Task: estimate the HSE06 hybrid DFT result for a vacancy of Zn in InGaZnO4 (P2/m) (Ga and Zn ordered in rows, charge +1, spin 1/2, about C1 symmetry, nucleus: In with 6 O at 2.15 to 2.23 Å, 4.69 Å from the atom with the most spin) (remark: the state is in doubt; the isotropic part lacks core polarization).
Answer: isotropic part of the ¹¹⁵In hyperfine interaction -7.26 MHz and ¹¹⁵In anisotropic HF coupling A_aniso (A∥ = A_iso + 2A_aniso) 0.20 MHz

Task: estimate the r2SCAN on r2SCAN+rVV10 geometries result for an F atom (in F4W; bonded to W, and to Al of the surface; one of 2 alike) of reacted WF6 (split into F4W (on Al and N) and 2 × F (on Al)) on bare AlN (10-10) substrate (at a coverage of 1.08/nm²) (remark: other products may be lower).
Answer: ground-state Bader charge of F -0.83 e, Bader charge on F in the core-hole state, including the charge of the hole -0.05 e and adsorbate Bader electron gain in the core-hole state (overstates charge transfer) 0.24

Task: estimate the PBEsol ΔSCF on r2SCAN+rVV10 geometries result for an N atom (in C6H19AlN3; bonded to 2 C and Al; accepting an H bond from O) of reacted Al(NMe2)3 (turned into C6H19AlN3 (with H from the slab, on O)) on OH-terminated α-cristobalite SiO2(101) bearing 4.9 single Si–OH groups per square nanometer (at a coverage of 0.61/nm²) (remark: its lab check passed, but had no case like this; other products may be lower).
Answer: EB(N 1s) (adsorbate-free surface E_vac = 0, calibrated to one experimental line) 404.02 eV

Q: What does RPBE//rev-vdW-DF2 give for CO on Al3Sc(111) with mixed Al/Sc termination (periodic surface cell of 1.16 square nanometres) (remark: not checked against measurements; at best metastable in rev-vdW-DF2)?
A: The average binding energy per adsorbate at 0.9 per nm², with negative meaning bound is -0.79 eV, the average binding energy per adsorbate at 12.1 per nm², with negative meaning bound is -0.16 eV and the average binding energy per adsorbate at 13.8 per nm², with negative meaning bound is -0.09 eV.

Q: What does rev-vdW-DF2 on r2SCAN+rVV10 geometries give for the reaction Si-H + H2S → Si-SH + H2 of one molecule with one Si-H bond in amorphous SiCN:H with a hydrogen content of 39 at.% (simulation cell Si36N22C28H54) (at one 1.49 Å bond picked as typical, with the attacked Si bonded to H at 1.49, N at 1.73, N at 1.78 and C at 1.95 Å, and the leaving H to 1 Si) (remark: the same calculation in r2SCAN+rVV10 missed its lab check on reaction energies; the glass is a bond-switching model)?
A: The energy of reaction (referenced to the free gas and pristine glass, with the byproduct desorbed to the gas phase, negative when favorable) is -0.07 eV.

Q: What does G0W0@PBEsol on r2SCAN+rVV10 geometries give for the perovskite modification of KNbO3 ((001) film at +2% biaxial strain, space group Amm2) (remark: not checked against measurements)?
A: The calculated Eg is 3.91 eV.

Q: What does harmonic transition-state theory on RPBE//rev-vdW-DF2 give for dissociation of adsorbed WF2 into WF* and F* on Si-terminated t-WSi2(112) (tetragonal)?
A: The log10 of the forward rate coefficient in s⁻¹ at 200 °C is 11.8, the log10 of the forward rate coefficient in s⁻¹ at 300 °C is 11.9, the log10 of the forward rate coefficient in s⁻¹ at 400 °C is 11.9 and the common logarithm of the rate constant of the back reaction in s⁻¹ per site, at 300 °C and unit coverages is 0.0.

Task: estimate the r2SCAN+rVV10//rev-vdW-DF2 result for the reaction Ni(CH3N(CH3)CH2C(CH3)O)(dmap)* → Ni(dmap)* + CH3N(CH3)CH2C(CH3)O* on Ni-terminated δ-Ni2Si(100) (axes b < a < c) (dmap: 1-dimethylamino-2-propoxide) (remark: the same calculation in rev-vdW-DF2 missed its lab check; the surface itself rearranges; the barrier may be too low, as DFT didn't follow the whole path; the barrier may be far too high, as the path may not begin at the reactant's lowest pose).
Answer: Ea from the adsorbed reactant 0.86 eV